Ba3IrO6 in C2/m; HSE06 hybrid DFT (remark: not the ground state; doubtful: it includes the strain energy of another functional's geometry); formation enthalpy -2.01 eV per atom
GeBiTe3 in P21/m; r2SCAN meta-GGA (remark: doubtful: it includes the strain energy of another functional's geometry); formation enthalpy -0.09 eV per atom
HfSiO4 in I41md; WC (remark: doubtful: it includes the strain energy of another functional's geometry); formation enthalpy -2.95 eV per atom [expt.: HfSiO4 (hafnon (zircon structure), I41/amd): formation enthalpy = -2050.6 kJ/mol (298 K, drop solution calorimetry)]
AgCa2N in Cmcm; r²SCAN+rVV10 (remark: doubtful: it includes the strain energy of another functional's geometry); formation enthalpy -0.74 eV per atom
Sc$_5$AgSe$_6$S$_2$ in R3m; r2SCAN meta-GGA; formation enthalpy -1.79 eV per atom
HfZrMoGe$_2$ in Cmmm; PET-OMat-S (machine-learned potential); formation enthalpy -0.64 eV per atom
V$_4$ZnC$_2$S in P$\bar{6}$m2; DFT-LDA (remark: doubtful: it includes the strain energy of another functional's geometry); formation enthalpy -0.67 eV per atom
Rb$_2$NiSb$_2$ in Cmcm; SevenNet-0 (machine-learned potential); formation enthalpy -0.34 eV per atom
Mg2NbN3 in C2/c; DFT (PBEsol); formation enthalpy -1.16 eV per atom
ordered MgZr$_{0.5}$Ti$_{0.5}$O$_3$ in R3; HSE06 hybrid DFT; formation enthalpy -3.19 eV per atom
Ti$_6$Ni$_3$AgAl$_2$ in I4mm; DFT (PBEsol); formation enthalpy -0.28 eV per atom
BaMgZn$_2$ in R$\bar{3}$m; PET-OMat-S (machine-learned potential); formation enthalpy -0.14 eV per atom
osmium disilicide in Cmce; MACE-MPA-0 (machine-learned potential); formation enthalpy -0.43 eV per atom [expt.: formation enthalpy = -24.6 kcal/mol, or -0.356 eV/atom (298 K)]
AuInSn in P4$_2$/mmc; PET-OMAD-S (machine-learned potential); formation enthalpy -0.20 eV per atom
Co$_2$Ir$_3$Al$_5$ in C2/m; HSE06 hybrid DFT; formation enthalpy -0.88 eV per atom
Sc$_2$Mn$_3$Zn$_4$ in Fmmm; SevenNet-0 (machine-learned potential); formation enthalpy -0.21 eV per atom
Cs$_2$OsO$_2$F$_4$ in C2/m; DFT (PBEsol); formation enthalpy -2.08 eV per atom
Pb$_2$SnSSe$_2$ in P$\bar{3}$m1; r2SCAN meta-GGA; formation enthalpy -0.59 eV per atom
TaAlSi in P3212; DFT (PBEsol); formation enthalpy -0.39 eV per atom
CuGa2AsTe2 in I-4m2; r2SCAN meta-GGA; formation enthalpy -0.36 eV per atom
LiScIrSb in F$\bar{4}$3m; r2SCAN meta-GGA; formation enthalpy -0.89 eV per atom
CaCu$_4$Zn$_2$ in I4/mmm; HSE06 hybrid DFT (remark: doubtful: it includes the strain energy of another functional's geometry); formation enthalpy -0.12 eV per atom
ScZrRuIr in F$\bar{4}$3m; optB88-vdW (remark: doubtful: it includes the strain energy of another functional's geometry); formation enthalpy -0.90 eV per atom
Ba$_4$ZrRu$_3$O$_{12}$ in R$\bar{3}$m; HSE06 hybrid DFT (remark: doubtful: it includes the strain energy of another functional's geometry); formation enthalpy -2.27 eV per atom